DFT results

Formula & Space group & Theory & C11 [GPa] & C12 [GPa] & C13 [GPa] & C33 [GPa] & C44 [GPa] \\
\hline
hexagonal Zr$_2$CTe & P6$_3$/mmc, #194 & DFT (r2SCAN) & 253 & 76.9 & 86.7 & 272 & 111 \\